Simulation summary

- cubic MgTaF6 (Fm-3m, cubic): r2SCAN density of electronic states g(E) within roughly 0.2 eV on either side of the Fermi level 1.696 states/eV per atom
- Lu2IrNi3 (R-3m), on the lattice of Sc2IrNi3: PBEsol density of electronic states g(E) within roughly 0.2 eV on either side of the Fermi level 0.855 states/eV per atom
- rhombohedral TaBS (R-3m, rhombohedral), constrained to the TaBSe lattice: BEEF-vdW density of electronic states g(E) within roughly 0.2 eV on either side of the Fermi level 0.160 states/eV per atom
- rhombohedral VW2N3 (R32, rhombohedral): LDA density of electronic states g(E) within roughly 0.2 eV on either side of the Fermi level 0.496 states/eV per atom
- WMo8 (I4/mmm), +1.2% biaxial strain in the (100) plane: r2SCAN density of electronic states g(E) within roughly 0.2 eV on either side of the Fermi level 0.546 states/eV per atom, strain energy per atom 7.738 meV/atom, average in-plane stress (σ_xx + σ_yy)/2 (tensile > 0) 6.497 GPa
- tetragonal Ba4MgAl (P4/mmm, tetragonal), constrained to the Ba4MgIn lattice: LAK density of electronic states g(E) within roughly 0.2 eV on either side of the Fermi level 0.804 states/eV per atom
- trigonal ZrMoC (P31m, trigonal), constrained to the TiMoC lattice: WC density of electronic states g(E) within roughly 0.2 eV on either side of the Fermi level 0.557 states/eV per atom
- trigonal Sn3Ge4C (P3m1, trigonal), P = 3 GPa: HISS density of electronic states g(E) within roughly 0.2 eV on either side of the Fermi level 0.070 states/eV per atom